First-principles data

At the DFT-HSE06 level, a neutral titanium vacancy defect in Ti2Pt2Pd (P4/mbm) (30-atom cell) shows a DOS within ~0.4 eV of EF of 0.447 states/eV per atom.
At the DFT-HSE06 level, a neutral aluminum-on-magnesium antisite in MgInAl (I4mm) (27-atom cell) shows a DOS within ~0.4 eV of EF of 0.406 states/eV per atom.
According to HISS, a zirconium dopant on a titanium site in TiCoAl (I4mm) (1 in 9) has a DOS within ~0.4 eV of EF of 0.548 states/eV per atom.
According to DFT-PBEsol, an yttrium dopant on a calcium site in Ca2Cu3O5 (Cmmm) (1 in 8) has a DOS within ~0.4 eV of EF of 0.245 states/eV per atom.
According to DFT-PBEsol, Y2IrAuC (P4/mmm) has a DOS within ~0.4 eV of EF of 0.380 states/eV per atom, a G_VRH of 64.77 GPa, a VRH Young's modulus of 167.3 GPa, an elastic tensor component C11 of 223.5 GPa, an elastic tensor component C12 of 46.83 GPa and an elastic tensor component C13 of 65.03 GPa.
According to DFT-PBEsol, a neutral silver vacancy defect (site 6 of 8) in Ag8CuIn3 (P3m1) (48-atom cell) has a DOS within ~0.4 eV of EF of 0.303 states/eV per atom.
At the DFT-r2SCAN level, LaIr2Al3 (Cmcm) shows a DOS within ~0.4 eV of EF of 0.437 states/eV per atom.
According to DFT-PBEsol, a neutral neon interstitial defect in CuMnSnSe4 (Imma) (28-atom cell) has a DOS within ~0.4 eV of EF of 0.372 states/eV per atom, a spin polarization P close to the Fermi level of -9.57 %, a net spin magnetisation per cell of 11.28 μ_B and a maximum local spin moment of 3.405 μ_B.
At the DFT-r2SCAN level, a neutral tellurium vacancy defect (next to 1 Hf and 2 Ti) in a sheet of Hf2TiSe4Te2 (27-atom cell) shows a DOS within ~0.4 eV of EF of 0.389 states/eV per atom.
According to WC, a neutral calcium-on-nickel antisite in CaNi2In2 (I4/mmm) (25-atom cell) has a DOS within ~0.4 eV of EF of 0.641 states/eV per atom.
According to GAM, MgFe2 (Fd-3m) has a DOS within ~0.4 eV of EF of 0.961 states/eV per atom, a spin polarization P close to the Fermi level of -62.94 % and a maximum local spin moment of 2.725 μ_B.
At the DFT-HSE06 level, a palladium dopant on a copper site (next to 4 Cr and 8 Pt) in CrPt4Cu3 (C2/m) (1 in 12) shows a DOS within ~0.4 eV of EF of 0.376 states/eV per atom, a net spin magnetisation per cell of 13.66 μ_B and a maximum local spin moment of 3.269 μ_B.